Computed values

We ran r2SCAN meta-GGA on an added In atom in HfC (space group Fm-3m) (having taken the site of one C, which it pushed off) and found that its Bader charge of In is -0.32 e, its magnetic moment of In is 0 μB, its relaxation volume is 25.1 Å³, its shortest In-C distance is 2.22 Å and its shortest In-Hf distance is 2.57 Å.